Simulation summary

Crystal & System & Functional & Remark & Energy of molecular adsorption, with negative values meaning bound [eV] \\
\hline
bare W(110) & H2O adsorbed on a full inhibitor layer of hexanethiol (bound by HexSH → C6H13S* + ½ H2; 6.1 per nm²), 1.48 nm² cell & optB88-vdW//r²SCAN+rVV10 & r2SCAN+rVV10 missed its lab check on layers' densities and losses; includes a rearrangement of the surface; the reference surface relaxed to a lower form & -0.12 \\
a-Al₂O₃ (7.2 OH/nm²) & TiCl4 adsorbed, 1.11 nm² cell & r²SCAN+rVV10 & not checked against measurements; one patch of a glass that a learned potential made; the slab has a lower form & -1.60 \\
bare Ru(0001) & 3-hexyne adsorbed, 1.01 nm² cell & rev-vdW-DF2//r²SCAN+rVV10 & this method missed its lab check on desorption & -3.21 \\
beta-Si₃N₄ (0001) with 6.0 OH and 6.0 NH groups per nm² & ethanol adsorbed, 1.50 nm² cell & r²SCAN+rVV10 & not checked against measurements; the slab has a lower form & -0.79 \\
a-SiO₂ (4.1 OH/nm²) & AlCl3 adsorbed, 1.45 nm² cell & optB88-vdW//r²SCAN+rVV10 & not checked against measurements; one patch of a glass that a learned potential made; the reference surface relaxed to a lower form; the slab has a lower form & -1.81 \\
a-HfO₂ (6.7 OH/nm²) & tetrakis(dimethylamido)hafnium adsorbed on a full inhibitor layer of butylamine (bound by BuNH2 + OH* → C4H10N* + H2O; 4.2 per nm²), less one molecule per cell,, 1.19 nm² cell & HSE06-D3(BJ)//r²SCAN+rVV10 & not checked against measurements; one patch of a glass that a learned potential made; the adsorbed precursor has a lower state, perhaps behind a barrier & -0.91 \\
bare copper(111) & RuO4 adsorbed on a full inhibitor layer of trichloro(propyl)silane (bound by Si(nPr)Cl3 → SiC3H7Cl2* + Cl*; 2.0 per nm²), 1.48 nm² cell & rev-vdW-DF2//r²SCAN+rVV10 & not checked against measurements; it binds more strongly between the inhibitors & -0.53 \\
TiN (100), bare & SiH2I2 adsorbed on a full inhibitor layer of aniline (bound by aniline → C6H6N* + ½ H2; 4.5 per nm²), less one molecule per cell,, 1.78 nm² cell & optB88-vdW//r²SCAN+rVV10 & not checked against measurements & -0.90 \\